formula  space group  system  theory  remark  specific surface energy [J/m²]
Cu2 In1 La1 O4  P-3m1  (11-20) facet, 7.2 Å thick film  r2SCAN+rVV10  -  0.8
Hf2 Zn3  Cmcm  (0 0 1) facet, 4.2 Å thick film  HSE06  doubtful: it includes the strain energy of another functional's geometry  1.6
In1 Mg2 Y3  P-3m1  (11-20) facet, 10.6 Å thick film  rev-vdW-DF2  doubtful: it includes the strain energy of another functional's geometry  1.1
Ir2RhAl8  Immm  (001) surface, 17.1 Å film  SOGGA  doubtful: it includes the strain energy of another functional's geometry  2.0
Ag1 Ni2 Si1  P4/mmm  (1 1 0) facet, 9.7 Å thick film  LDA  doubtful: it includes the strain energy of another functional's geometry  1.7
TaAu5  C2/m  (110) surface, 5.6 Å film  PBEsol  doubtful: this method may have relaxed the cell to another structure than the given one  1.4
Fe2 Ni6 Pd1  C2/m  (0 0 1) facet, 7.1 Å thick film  EAM (force field)  -  2.1
Fe2 Ni1 Pt1  I-4m2  (1 0 0) facet, 7.3 Å thick film  HSEsol  doubtful: it includes the strain energy of another functional's geometry  2.2
ordered Pt₃Ge₁.₅Si₀.₅  Amm2  (0 1 0) facet, 7.0 Å thick film  BEEF-vdW  doubtful: it includes the strain energy of another functional's geometry  1.1
Nb5Al  Cmmm  (010) surface, 20.4 Å film  HSEsol  doubtful: it includes the strain energy of another functional's geometry  2.8
calcium dioxide (CaO₂)  Pna2₁  (1 0 0) facet, 14.0 Å thick film  PBEsol  -  1.2
Zr2NbIn  P4/mmm  (110) surface, 12.4 Å film  optB86b-vdW  doubtful: it includes the strain energy of another functional's geometry  1.8